Calculated properties

Calculations on WNbCN (#38) with SevenNet-0 (machine-learned potential) yield a volume per atom of 11.2 A^3/atom.

With r2SCAN, we obtain for AlTiSc2O (#123) an electronic DOS in a window of about ±0.2 eV centered on the Fermi energy of 0.686 states/eV per atom.

With HSE06, we obtain for NbTlOBr4 (#5) (pressure: 4 GPa) a theoretical E_gap of 1.39 eV.

With Stillinger-Weber (force field), we obtain for Zn3CdTe4 (#25) a volume per atom of 29.7 A^3/atom.

With TASK, we obtain for SrPt5 (P6/mmm) an electronic DOS in a window of about ±0.2 eV centered on the Fermi energy of 0.538 states/eV per atom.

With PBEsol, we obtain for Al2PdPt3Y2 (#156) an electronic DOS in a window of about ±0.2 eV centered on the Fermi energy of 0.528 states/eV per atom, a polycrystalline shear modulus in the Voigt-Reuss-Hill approximation of 50.80 GPa, a VRH Young's modulus of 135.5 GPa, an elastic modulus C11 of 212.1 GPa, an elastic modulus C12 of 123.5 GPa and an elastic modulus C13 of 91.80 GPa.

With HSEsol, we obtain for L12 Mn3Ge (+2% (001) biaxial strain, out-of-plane dimension fixed) (remark: doubtful) a lowest optical-branch frequency at the BZ center (negative for an imaginary mode) of 145.6 cm^-1.

Calculations on Cd4SbAsBr2 (#82) (using the Cd4SbAsI2 cell parameters) with r2SCAN0 yield a theoretical E_gap of 2.00 eV.